Simulation summary

Mn3Sn intermetallic (space group Fm-3m)
functional: BEEF-vdW
remark: not the ground state
heat of formation: 0.2 eV/atom

rubidium lithium iodide (Rb4LiI5) (space group Immm)
functional: DFT (r2SCAN)
heat of formation: -1.7 eV/atom

C14H18Au2Cl4N2 (space group C2/m)
functional: TPSS
remark: doubtful: it includes the strain energy of another functional's geometry
heat of formation: -0.2 eV/atom

lithium tin chloride (LiSn2Cl5) (space group P1)
functional: r2SCAN-L
remark: doubtful: it includes the strain energy of another functional's geometry
heat of formation: -1.3 eV/atom